Simulation summary

With VASP (PBE), we obtain for the negatively charged NV center in cubic SiC strained by (−0.5%, −0.5%, −0.5%) a zero-field splitting D of 1726 MHz, a rhombic splitting E of 2.37 MHz, a contact coupling a of ¹³C at C1 of 43.8 MHz and a dipolar coupling b of ¹³C at C1 of 22.0 MHz.
Calculations on the NV⁻ colour centre in diamond with one Si atom in the back position with VASP (PBE) yield a zero-field splitting D of 2692 MHz, a rhombic splitting E of 91.4 MHz and a dipolar coupling b of ¹³C at C1 of 23.9 MHz.